Simulation summary

compound  symmetry  system  theory  remark  maximum zone-center phonon frequency (no LO-TO splitting) [cm⁻¹]
NaRbSe  No. 129  -  PET-OMat-S (machine-learned potential)  without LO-TO splitting  202
Sr₂CaSnTe₂Se₂  No. 10  -  DFT-r2SCAN  without LO-TO splitting  210
Sc₂CrAuC  No. 123  4 GPa  DFT-HSE06  without LO-TO splitting  751
VPdSi₂  No. 123  -  SG4  without LO-TO splitting  351
La₄NiPt₃Si₄  No. 5  1 GPa  DFT-PBEsol  without LO-TO splitting  348
Hf3Sn  Pm-3m  on the lattice of Ti3Sn  DFT-HSE06  without LO-TO splitting  221
BeZnGe₂As₄  No. 82  +1% uniaxial deformation along [110], cell otherwise fixed  DFT-HSE06  without LO-TO splitting  507
ScTaO₄  No. 15  -  DFT-r2SCAN  without LO-TO splitting  822
CuAlTe2  R3m  +4.5% uniaxial strain along [1-100], other dimensions held  DFT-PBEsol  without LO-TO splitting  344
In₃AlP₃As  No. 38  under biaxial strain of +2.4% in the (010) plane, other dimensions fixed  r²SCAN+D3(BJ)-ATM  without LO-TO splitting  383
Cu2ZnGeTe4  I-4  -1.5% biaxial strain in the (001) plane  MACE-MPA-0 (machine-learned potential)  without LO-TO splitting  190
K₂CdThTe₄  No. 10  -  DFT-r2SCAN  without LO-TO splitting  149